Simulation summary

mBEEF predicts that the (100) surface of LaIrPtSi2 (space group P4/nmm) (8.4 Å film) has a density of states N(E) averaged over approximately EF ± 0.2 eV of 0.576 states/eV per atom.